Calculated properties

AuCuPd2Sn4, (10-10)-oriented film, t ≈ 11 Å, outermost Sn atoms replaced with In; HISS+SOC; work function 4.1 eV